r²SCAN+D3(BJ)-ATM predicts that La2LuScO6 [P-6m2] (remark: doubtful) has a directionally averaged hole effective mass (harmonic mean) of 2.207 mₑ.
DFT-PBEsol gives RaBi2O6 [C2/m] (remark: doubtful) a directionally averaged hole effective mass (harmonic mean) of 1.885 mₑ.
vdW-DF2 gives monoclinic WMoS2Se2 [P2/m] a directionally averaged hole effective mass (harmonic mean) of 0.943 mₑ.
vdW-DF-cx gives Li4ZrTiO6 [C2] (remark: doubtful) a directionally averaged hole effective mass (harmonic mean) of 1.425 mₑ.